Q: What does DFT-r2SCAN give for trigonal RbNaPdF6 in #149?
A: The theoretical least direct gap is 2.90 eV.

Task: estimate the r2SCAN+U result for tetragonal Tl2NpI2Cl4 in #139.
Answer: theoretical least direct gap 2.05 eV and theoretical band gap with spin-orbit coupling 1.97 eV

Q: What does DFT-HSE06 give for C9H8INO2S in P-1?
A: The theoretical least direct gap is 3.76 eV, the theoretical band gap with spin-orbit coupling is 3.56 eV and the theoretical least direct gap with spin-orbit coupling is 3.68 eV.

Task: estimate the r2SCAN+U result for Ba3MgU2O9 in P-3m1.
Answer: theoretical least direct gap 2.62 eV and theoretical band gap with spin-orbit coupling 2.30 eV